First-principles data

At the HSE06 level, tetragonal CaNi2Al (space group No. 123) shows a calculated bandgap energy of 0.00 eV.

At the HSE06 level, orthorhombic Hg2Cd3Se4Te (space group No. 44) (+2% biaxial strain in the (100) plane, other dimensions held) shows a calculated bandgap energy of 0.51 eV.

According to QSGW, rhombohedral CaSnC2O6 (space group No. 148) (-1.5% biaxial strain in the (0001) plane) has a calculated bandgap energy of 6.49 eV.

According to HSE06, trigonal Ca3NbFe2S9 (space group No. 164) (on the lattice of Sr3NbFe2S9) has a calculated bandgap energy of 0.00 eV.

According to rev-vdW-DF2, C10H9BrClNO2 (space group P21) has a calculated bandgap energy of 3.87 eV.

According to HISS, Ti6C (space group P-31m) (on the lattice of Sc6C) has a calculated bandgap energy of 0.00 eV.

At the HISS level, cubic TaRh (space group No. 221) (on the lattice of ScRh) shows a calculated bandgap energy of 0.00 eV. When unstrained TaRh (phase not stated) is measured, the band gap is 0 eV (a metal, no gap).

At the HSE06+D3 level, hexagonal LaFCl2 (space group No. 194) (+1.6% biaxial strain in the (0001) plane) (remark: doubtful: two programs disagree under rev-vdW-DF2) shows a calculated bandgap energy of 5.99 eV.

According to r²SCAN50, orthorhombic Sc2YAlN4 (space group No. 35) has a calculated bandgap energy of 4.15 eV.

At the HSE06 level, tetragonal Ca2IrZnC (space group No. 123) (at 15 GPa) shows a calculated bandgap energy of 0.00 eV.

At the PBE0 level, C6N6S3 (space group P21) (at 2 GPa) shows a calculated bandgap energy of 2.58 eV.

According to LDA, tetragonal WFeNi6 (space group No. 123) (at 2.5 GPa) has a calculated bandgap energy of 0.00 eV.